First-principles data

compound & symmetry & case & theory & result & expt. \\
\hline
GaTiO₃ & R3c, rhombohedral & - & r2SCAN & ρ 5.359 g/cm^3; mean nearest-neighbour (NN) spacing 1.946 Å; cell parameter a 5.091 Å; cell parameter along the c axis 13.72 Å; avg. NN distance at the Ti site (6 neighbors) 2.050 Å & - \\
TiCo2PtAl2 & Amm2 & - & PET-OMat-S (machine-learned potential) & incompressibility 162 GPa & - \\
galena (PbS) & - & under biaxial strain of +0.5% in the (110) plane & GW (G0W0@PBE) & computed min. direct gap 0.781 eV & unstrained PbS (rocksalt, Fm-3m): smallest direct gap = 0.41 eV (300 K, direct) \\
ordered Mg₆AgAl₀.₅Ga₀.₅ & Cmmm, orthorhombic & under biaxial strain of +1% in the (001) plane & LDA & electronic density of states near the Fermi level (within about 0.4 eV) 0.378 states/eV per atom & - \\